Compound  System  Theory  Remark  Result
Cl-terminated Ge(100)-(2×1) (one Cl per dimer atom)  C atom (in C8H24HfN4; bonded to 3 H and N; C-N 1.48 Å; one of 2 alike) of reacted Hf(NMe2)4 (turned into C8H24ClHfN4 (with Cl from the slab, on Ge)), adsorbate coverage of 0.78 per nm²  r2SCAN ΔSCF on r2SCAN+rVV10 geometries  its lab check passed, but had no case like this; other products may be lower  BE(C 1s) relative to E_vac of the surface prior to adsorption (single-line experimental calibration) 290.61 eV
clean W(110)  C atom (bonded to 3 H and Al, and to W of the surface) of intact adsorbed AlMe2(OiPr), adsorbate coverage of 0.88 per nm²  PBEsol ΔSCF on r2SCAN+rVV10 geometries  its lab check passed, but had no case like this; at best metastable, as a reacted form is lower  BE(C 1s) relative to the Fermi edge with single-line experimental calibration 283.54 eV
Br-terminated Si(100)-(2×1) (one Br per dimer atom)  C atom (in CH3; bonded to 3 H, and to Si of the surface) of reacted AlMe3 (split into C2H6AlBr (with Br from the slab, with no bond to the surface) and CH3 (on Si)), adsorbate coverage of 0.85 per nm²  PBEsol ΔSCF on r2SCAN+rVV10 geometries  its lab check passed, but had no case like this; other products may be lower  BE(C 1s) relative to E_vac of the surface prior to adsorption (single-line experimental calibration) 288.99 eV
Ir(111), with a quarter layer of O in fcc hollows (2×2)  C atom (bonded to 2 H and 2 C) of intact adsorbed EtCOOH, coverage 0.98 per nm²  PBEsol ΔSCF on r2SCAN+rVV10 geometries  its lab check passed, but had no case like this; at best metastable, as a reacted form is lower; the hole is probably overscreened in this small cell  BE(C 1s) relative to the Fermi edge with single-line experimental calibration 285.36 eV
bare β-Ga2O3(010)  C atom (bonded to H and 2 O, and to O of the surface) of intact adsorbed HCOOH, coverage 0.73 per nm²  PBEsol ΔSCF on r2SCAN+rVV10 geometries  its lab check passed, but had no case like this; the surface is metastable, as it has a lower form; at best metastable, as a reacted form is lower; a bond of the surface opens  BE(C 1s) relative to E_vac of the surface prior to adsorption (single-line experimental calibration) 294.65 eV
clean Mo(110)  C atom (bonded to H, 2 C and Hf, and to Mo of the surface) of intact adsorbed Hf(MeCp)2Me(OMe), adsorbate coverage of 0.65 per nm²  PBEsol ΔSCF on r2SCAN+rVV10 geometries  its lab check passed, but had no case like this; partly dissociated, with a bond stretched by over 18%; at best metastable, as a reacted form is lower  BE(C 1s) relative to the Fermi edge with single-line experimental calibration 284.82 eV
Al2O3(1-102) (α phase, clean surface)  C atom (in C2H5S; bonded to 3 H and C) of reacted EtSH (split into C2H5S (on Al) and H (on O)), adsorbate coverage of 0.82 per nm²  PBEsol ΔSCF on r2SCAN+rVV10 geometries  its lab check passed, but had no case like this; other products may be lower  BE(C 1s) relative to E_vac of the surface prior to adsorption (single-line experimental calibration) 289.98 eV
dried amorphous SiO2, with strained, exposed Si and 1.4 free OH per nm²  C atom (bonded to H and 2 C, and to Si of the surface) of intact adsorbed MgCp2, coverage 0.69 per nm²  HSE06 ΔSCF on r2SCAN+rVV10 geometries  its lab check passed, but had no case like this; one small patch, and a learned potential made the glass; the surface is metastable, as it has a lower form; partly dissociated, with a bond stretched by over 18%; at best metastable, as a reacted form is lower  BE(C 1s) relative to E_vac of the surface prior to adsorption (single-line experimental calibration) 290.79 eV
clean Ru(0001)  C atom (bonded to 3 H and C; one of 9 alike) of intact adsorbed Ta(NtBu)(NEt2)3, adsorbate coverage of 0.63 per nm²  PBEsol ΔSCF on r2SCAN+rVV10 geometries  its lab check passed, but had no case like this; a charge-transfer final state, so the main line may lie higher  BE(C 1s) relative to the Fermi edge with single-line experimental calibration 285.10 eV
clean Cu(111)  C atom (in CH3; bonded to 3 H, and to 3 Cu of the surface; one of 2 alike) of the adsorbed product of the step AlMe2* → AlMe* + Me* (earlier: AlMe3 monomer dissociates at its bond to Me), adsorbate coverage of 1.14 per nm²  PBEsol ΔSCF on r2SCAN+rVV10 geometries  its lab check passed, but had no case like this; the product may have lower forms  BE(C 1s) relative to the Fermi edge with single-line experimental calibration 283.84 eV
aminated monoclinic HfO2(001), with 3.8 bridging NH2 and 3.8 bridging OH per nm²  C atom (in C4F5; bonded to 2 C, and to O of the surface) of reacted hexafluorobutadiene (split into C4F5 (on O) and F (on Hf)), coverage 0.95 per nm²  HSE06 ΔSCF on r2SCAN+rVV10 geometries  its lab check passed, but had no case like this; the surface is metastable, as it has a lower form; other products may be lower  BE(C 1s) relative to E_vac of the surface prior to adsorption (single-line experimental calibration) 291.24 eV
clean Pt(111)  C atom (in C5H16NSi2; bonded to 3 H and Si; one of 5 alike) of reacted SiMe3(NHSiMe3) (split into C5H16NSi2 (on Pt) and CH3 (on Pt)), adsorbate coverage of 0.94 per nm²  PBEsol ΔSCF on r2SCAN+rVV10 geometries  its lab check passed, but had no case like this; other products may be lower  BE(C 1s) relative to the Fermi edge with single-line experimental calibration 283.60 eV
Cu2O(111) (clean surface)  C atom (in C11H19O2; bonded to H and 2 C) of reacted 2,2,6,6-tetramethyl-3,5-heptanedione (enol) (split into C11H19O2 (on Cu) and H (on O)), adsorbate coverage of 0.81 per nm²  PBEsol ΔSCF on r2SCAN+rVV10 geometries  its lab check passed, but had no case like this; another termination may be more stable; the surface is metastable, as it has a lower form; includes a rearrangement of the slab; other products may be lower; less sure, as electrons probably drifted into a level that the hole pulls down  BE(C 1s) relative to E_vac of the surface prior to adsorption (single-line experimental calibration) 289.29 eV
clean diamond C(100)(2×1), symmetric-dimer reconstruction  C atom (in C2H5O; bonded to 2 H, O and C) of reacted EtOH (split into C2H5O (on C) and H (on C)), adsorbate coverage of 0.99 per nm²  PBEsol ΔSCF on r2SCAN+rVV10 geometries  other products may be lower  BE(C 1s) relative to E_vac of the surface prior to adsorption (single-line experimental calibration) 291.62 eV; binding energy offset of the carbon 1s photoemission peak from the substrate's own peak 0.56 eV
hydroxylated m-ZrO2(-111) slab with 4.5 bridge-bonded OH per nm² of surface  C atom (bonded to 3 H and C) of intact adsorbed Si(nPr)(OMe)3, adsorbate coverage of 0.75 per nm²  PBEsol ΔSCF on r2SCAN+rVV10 geometries  its lab check passed, but had no case like this; a bond of the surface opens  BE(C 1s) relative to E_vac of the surface prior to adsorption (single-line experimental calibration) 290.31 eV
bare Rh(111)  C atom (bonded to N and 3 C) of intact adsorbed tBuNH2, coverage 1.01 per nm²  r2SCAN ΔSCF on r2SCAN+rVV10 geometries  its lab check passed, but had no case like this; the hole is probably overscreened in this small cell  BE(C 1s) relative to the Fermi edge with single-line experimental calibration 286.31 eV
amorphous Al2O3 between Mo(110) electrodes with 6.2 more O per nm²  added C atom (bonded to 1 Al at 1.89 Å and 4 Mo at 2.01 to 2.34 Å; 0.9 Å outside the electrode's outer plane) at C on O's site (0.9 Å outside the electrode's outer plane) in a stack  r2SCAN ΔSCF  atoms' shifts narrowly missed their lab check; one small model of the interface; the stack has a lower, rebuilt form; includes a wider rearrangement of the stack; atoms move off their sites; the oxide's binding energies are probably too high  C 1s XPS peak position in binding energy (E_F = 0, calibrated to one measured peak) 282.12 eV
AlN(0001) with a 3:4 ratio of adsorbed F to top-layer Al  C atom (bonded to 3 H and Si; one of 2 alike) of intact adsorbed SiMe3(NMe2), adsorbate coverage of 1.00 per nm²  HSE06 ΔSCF on r2SCAN+rVV10 geometries  its lab check passed, but had no case like this; the slab has an unscreened polarization field; the slab's own field lowers the top's lines by roughly 0.55 eV against the substrate's; a bond of the surface opens  BE(C 1s) relative to E_vac of the surface prior to adsorption (single-line experimental calibration) 289.71 eV
bare TiSi2 (001) substrate (C54 phase)  C atom (in C3H8N; bonded to 3 H and N) of reacted Ti(NEtMe)4 (split into C9H24N3Ti (on Si and Ti) and C3H8N (on Ti)), adsorbate coverage of 0.64 per nm²  PBEsol ΔSCF on r2SCAN+rVV10 geometries  its lab check passed, but had no case like this; the thin slab distorts; the surface is metastable, as it has a lower form; other products may be lower  BE(C 1s) relative to the Fermi edge with single-line experimental calibration 285.23 eV
bare wurtzite ZnO(10-10)  C atom (in CH3; bonded to 3 H, and to Zn of the surface) of the adsorbed product of the step AlMe3 → AlMe2* + Me*, coverage 0.75 per nm²  HSE06 ΔSCF on r2SCAN+rVV10 geometries  its lab check passed, but had no case like this; the product may have lower forms  BE(C 1s) relative to E_vac of the surface prior to adsorption (single-line experimental calibration) 287.82 eV
bare Co(0001)  C atom (in C11H10Co2O5; bonded to O and Co, and to Co of the surface) of the adsorbed product of the step CCTBA → CO* + C11H10Co2O5* (CCTBA dissociates at its Co-C bond), coverage 1.19 per nm²  PBEsol ΔSCF on r2SCAN+rVV10 geometries  its lab check passed, but had no case like this; the product may have lower forms  BE(C 1s) relative to the Fermi edge with single-line experimental calibration 285.72 eV
clean NiSi(010) slab (Miller indices referred to the Pnma cell with b shortest)  C atom (bonded to H, 2 C and Ru; one of 4 alike) of intact adsorbed Ru(EtCp)2, adsorbate coverage of 0.44 per nm²  r2SCAN ΔSCF on r2SCAN+rVV10 geometries  its lab check passed, but had no case like this; the thin slab distorts; the surface is metastable, as it has a lower form; partly dissociated, with a bond stretched by over 18%  BE(C 1s) relative to the Fermi edge with single-line experimental calibration 284.70 eV
bare Si0.5Ge0.5(100) slab with surface dimers buckled in a p(2 × 2) pattern  C atom (bonded to 3 H and N; one of 4 alike) of intact adsorbed SiMe2(NMe2)2, adsorbate coverage of 0.82 per nm²  r2SCAN ΔSCF on r2SCAN+rVV10 geometries  its lab check passed, but had no case like this; one random arrangement of the alloy; at best metastable, as a reacted form is lower  BE(C 1s) relative to E_vac of the surface prior to adsorption (single-line experimental calibration) 291.85 eV
pristine β-Si3N4(0001)  C atom (bonded to 2 H, O and C; C-O 1.41 Å, C-C 1.51 Å; one of 2 alike) of intact adsorbed Si(OEt)4, adsorbate coverage of 0.67 per nm²  HSE06 ΔSCF on r2SCAN+rVV10 geometries  its lab check passed, but had no case like this; the surface is metastable, as it has a lower form; partly dissociated, with a bond stretched by over 18%  BE(C 1s) relative to E_vac of the surface prior to adsorption (single-line experimental calibration) 292.50 eV